reaction RhO(hfac)* → Rh(hfac)* + O* on Rh(211), hfac: hexafluoroacetylacetonate | rev-vdW-DF2 (remark: this method missed its lab check; the barrier may be far too high, as the path may not begin at the reactant's lowest pose; no saddle was found on the path) | energy of the highest point on the proposed path relative to the adsorbed reactant: 0.66 eV
MoO2Cl2* → MoO2Cl* + Cl* on Mo(110) precovered with 10.7 O/nm², 1.12 nm² surface supercell | optB88-vdW//rev-vdW-DF2 (remark: the same calculation in rev-vdW-DF2 missed its lab check on clean surfaces' barriers; the layer rearranges into a higher form than its reference, and a lower one may exist; an adsorbed state may be short-lived; it may split as it lands; the layer has a lower arrangement that the search missed; the barrier may be far too high, as the path may not begin at the reactant's lowest pose; no saddle was found on the path) | energy of the highest point on the proposed path relative to the adsorbed reactant: 0.84 eV